DFT results

orthorhombic LaTaON2 [Fmmm, #69]
functional: r²SCANh
ion-clamped dielectric constant: 9.05
wavenumber of the lowest optical phonon at the Γ point: -188 cm⁻¹
max. Gamma-point phonon frequency (incl. LO/TO splitting): 927 cm⁻¹

Pd2HfIn [Fm-3m]
functional: DFT (r2SCAN)
calculated density: 12.02 g/cm³
ΔE vs. competing phases: -25 meV/atom
cohesive energy of the solid: 4.99 eV/atom
DOS at EF: 0.55 per eV per atom

β-WB [Cmcm]
functional: DFT (r2SCAN)
ρph(300 K) along the best-conducting direction (r2SCAN): 11.26 uOhm cm
ratio of the largest to the smallest principal resistivity calculated with r2SCAN: 1.47
Ziman resistivity ρe-ph at T = 77 K (r²SCAN): 1.69 uOhm cm
r2SCAN phonon-limited TCR at 300 K: 0.403 % per K
τ_Drude (300 K, r2SCAN): 6.8 fs
Drude plasma frequency calculated with r2SCAN: 7.45 eV

tetragonal Sc5GaTe4 [I4/m, #87]
functional: HSE06 with spin-orbit coupling
base-10 logarithm of the electron carrier concentration per cubic centimeter at 300 K, calculated with the HSE06 hybrid functional: 21.46